First-principles data

InGaZnO4 (P2/m), Se_{O} defect, Ga and Zn ordered in rows, charge +1, spin 1/2, on the O site with 2 Ga and 2 Zn at a mean 2.03 Å, about Cs symmetry, nucleus: O with 1 Zn at 1.94 Å and 3 In at 2.17 to 2.18 Å, 2.96 Å from the atom with the most spin
functional: HSE06
remark: this charge is never the stable one
isotropic ¹⁷O HFCC: -23.0 MHz
A_dip(¹⁷O) (A∥ = A_iso + 2A_dip): -11.6 MHz
CQ(¹⁷O): -1.23 MHz
quadrupole asymmetry parameter: 0.14
∫(ρ↑ − ρ↓) dV over the atom's Voronoi cell: 0.071 electrons
site-projected net spin of s character (PAW sphere): 0.003 electrons

methylated a-SiO2 (SiOCH model, 2.8 Si-CH3/nm², 1.4 OH/nm²) after the reaction O-H* + MoO2Br2 → O-MoO2Br* + HBr, reaction MoO2Br* + H2 → MoHOBr(OH)*, 1.45 nm² of surface per supercell
functional: r²SCAN+rVV10
remark: one patch of a glass that a learned potential made; the slab may have a lower form
d(H–O) of the new bond in the product: 0.96 Å
d(Mo–H) of the new bond in the product: 1.69 Å

bare Cu(111), ordered monolayer of the thiol C11H24OS (R-SH → RS* + ½ H2, R = 11-hydroxyundecyl), 5.21 molecules per nm², 2 per cell
functional: rev-vdW-DF2
remark: this kind of calculation missed its lab check; without the metal adatoms that real thiolates bind; such tilts were far too large
average chain tilt angle with respect to the surface normal: 25 deg

hydroxylated α-Al2O3(0001), with 15.3 bridging OH per nm², surface O atom (bonded to 2 Al, and to Al of the adsorbate; accepting an H bond from O; 0.1 Å below the adsorbate-free surface's top heavy atom) beside the adsorbed product of the step O-AlMe(OiPr)* + H2O → O-Al(OH)(OiPr)* + CH4 (earlier: AlMe2(OiPr) monomer binds at O-H and loses Me as CH4), coverage 0.73 per nm²
functional: r²SCAN on r²SCAN+rVV10 geometries
remark: the product may have lower forms
Q_Bader of O (ground state): -1.64 e
net Bader charge of the core-ionized oxygen atom, core-hole charge included: -0.93 e

amorphous phase of In-Ga-Zn-O with 10:1:1 cation stoichiometry, O atom (bonded to 3 In; 3.80 Å from the defect) at an O vacancy (charge 0; the missing O was bonded to 4 In; nearest metals In at 1.9 Å, In at 2.1 Å, In at 2.3 Å, In at 2.3 Å and In at 3.4 Å)
functional: LAK on r²SCAN geometries
remark: such values missed their lab check; a learned potential made the glass
oxygen-17 quadrupolar coupling C_Q: 3.61 MHz

single Rh atom on freestanding pristine monolayer GaSe
functional: RPBE on r²SCAN+rVV10 geometries
remark: not checked against measurements; a trap on the path costs more to leave
penetration barrier through the sheet from the landing site: 0.13 eV

hydroxylated monoclinic HfO2(-111), with 2.3 terminal OH and 2.3 bridging OH per nm², band of the Hf-O stretch of OH bonded to Hf (one mode per cell) at the reacting site before the step O-H* + Hf(OMe)4 → O-Hf(OMe)3* + MeOH, 1.3 nm² cell
functional: rev-vdW-DF2
mean bond distance of the stretching bonds: 2.050 Å

reaction MoO2(OH)2(g) + e⁻ → MoO2(OH)(g) + OH⁺(g) + 2e⁻
functional: ωB97M-V//ωB97X-D3(BJ)
remark: not checked against measurements
0 K thermochemical limit for the reaction: 17.50 eV